MnZnK2F6 in P4/mmm, #123 | r2SCAN+U | V_avg for complete K removal 4.91 V